{"formula": "β-Si3N4(0001) with 6.0 NH2 and 6.0 NH per nm²", "case": "Hf atom (in C9H17HfN2; bonded to 2 N and 5 C, and to N of the surface) of the adsorbed product of the step N-H* + HfCp(NMe2)3 → N-Hf(C5H5)(NMe2)2* + HNMe2, coverage 0.67 per nm²", "xc": "r²SCAN+rVV10", "remark": "the product may have lower forms", "minimum Hf–N bond length [Å]": 2.04, "longest Hf–N bond length [Å]": 2.07, "minimum Hf–C bond length [Å]": 2.53, "longest Hf–C bond length [Å]": 2.56, "bond length between adsorbate Hf and surface N [Å]": 2.06, "vertical offset Δz from the highest non-H atom of the pre-adsorption surface [Å]": 2.1}
{"formula": "oxygen-containing Σ = 13 (431)[1̄11] symmetrical tilt boundary in body-centred cubic Mo", "case": "interstitial site, solute coverage 0.99 atoms/nm²", "xc": "DFT-r2SCAN", "smallest distance between an oxygen atom and any molybdenum atom [Å]": 2.07, "Bader charge on the oxygen solute [e]": -1.24, "normal expansion relative to the clean grain boundary [Å]": 0.05}
{"formula": "InGaZnO₄ in a low-density amorphous state at 5.24 g/cm³", "case": "Zn atom (bonded to 5 O; 3.95 Å from the defect) at an O vacancy holding two H (charge 0; as two H on metals; the missing O was bonded to 2 In and 2 Zn; nearest metals In at 1.9 Å, In at 2.2 Å, Zn at 2.3 Å, Zn at 2.3 Å and Ga at 3.4 Å)", "xc": "LAK on r²SCAN geometries", "remark": "such values missed their lab check; a learned potential made the glass", "C_Q(⁶⁷Zn) [MHz]": 13.4}
{"formula": "bare (111) face of copper", "case": "reaction Ru(EtCp)2 → Ru(EtCp)* + EtCp* (Ru(EtCp)2 = bis(ethylcyclopentadienyl)ruthenium) at a full inhibitor layer of hexanethiol (bound by HexSH → C6H13S* + ½ H2; 6.1 per nm²), less one molecule per cell,, in-plane cell area 1.48 nm², pressure of the gas 10 Pa", "xc": "transition-state theory on optB88-vdW//r²SCAN+rVV10", "remark": "not checked against measurements; from a constrained structure, not a true saddle; the inhibitors move aside, over an unknown barrier; with estimated vibrations", "log10 k_fwd (k_fwd in s⁻¹, adsorbed reactant) at 250 °C": -46.3}